DFT results

CrTi$_{2}$ [Cmcm, No. 63], (001) biaxial strain, ε$_{∥}$ = -1.5%, ε$_{⊥}$ = 0 by SevenNet-l3i5 (machine-learned potential) (remark: without LO-TO splitting) -> top optical phonon 268 cm⁻¹
K3HF2 [P-3m1] by PET-MAD-S 1.6 (machine-learned potential) (remark: without LO-TO splitting) -> top optical phonon 778 cm⁻¹
Au$_{2}$In [I4/mcm, No. 140] by PBEsol (remark: without LO-TO splitting) -> top optical phonon 174 cm⁻¹
AgCaH$_{6}$Rh [F-43m, No. 216] by PET-OMAD-S (machine-learned potential) (remark: without LO-TO splitting) -> top optical phonon 1940 cm⁻¹
ordered Cd$_{0.6}$Zn$_{0.4}$S$_{0.8}$Se$_{0.2}$ [R3m, No. 160], -0.5% [11-20] uniaxial strain by Stillinger-Weber (force field) (remark: without LO-TO splitting) -> top optical phonon 444 cm⁻¹
CuS$_{3}$SnY [P2$_{1}$/m, No. 11] by SevenNet-l3i5 (machine-learned potential) (remark: without LO-TO splitting) -> top optical phonon 285 cm⁻¹
ordered Sc$_{0.5}$Al$_{0.5}$N [R3m, No. 160], +3% biaxial strain parallel to (0001) by r²SCAN (remark: without LO-TO splitting) -> top optical phonon 686 cm⁻¹
LiNaSe$_{4}$SnZn [Pc, No. 7], lattice fixed to that of NaLiZnGeSe$_{4}$ by PBEsol (remark: without LO-TO splitting) -> top optical phonon 371 cm⁻¹
PbSSeZn [P6$_{3}$mc, No. 186], 1 GPa by r2SCAN+rVV10 (remark: without LO-TO splitting) -> top optical phonon 267 cm⁻¹
S$_{4}$Se$_{2}$Sn$_{2}$Zr [Cm, No. 8], (010) biaxial strain, ε$_{∥}$ = +1.5%, ε$_{⊥}$ = 0 by HSE06+D3(BJ) (remark: without LO-TO splitting) -> top optical phonon 335 cm⁻¹
CuLaMg$_{2}$P$_{3}$ [P6$_{3}$/mmc, No. 194] by HSE06 (remark: without LO-TO splitting) -> top optical phonon 379 cm⁻¹
ordered Mg$_{0.25}$Cd$_{0.75}$Se$_{0.25}$Te$_{0.75}$ [R3m, No. 160] by PET-MAD-S 1.6 (machine-learned potential) (remark: without LO-TO splitting) -> top optical phonon 273 cm⁻¹
Ca2CuO2F2 [I4/mmm] by SevenNet-l3i5 (machine-learned potential) (remark: without LO-TO splitting) -> top optical phonon 633 cm⁻¹
L10 manganese aluminum, -0.8% biaxial strain parallel to (110) by HSE06 (remark: doubtful; without LO-TO splitting) -> top optical phonon 271 cm⁻¹
FrKI2 [R-3m] by PET-MAD-S 1.6+D3(BJ) (machine-learned potential) (remark: without LO-TO splitting) -> top optical phonon 107 cm⁻¹
Pd$_{3}$Zn [Pm-3m, No. 221], (001) biaxial strain, ε$_{∥}$ = +1.5%, ε$_{⊥}$ = 0 by HSE12 (remark: without LO-TO splitting) -> top optical phonon 205 cm⁻¹